Simulation summary

- Pb₅SSe₂Te₂ [R3̄m, no. 166], R-3m order with 14% unlike pairs: HSE06 (remark: doubtful: it includes the strain energy of another functional's geometry) energy relative to the R-3m order with 29% unlike pairs 0.748 meV/atom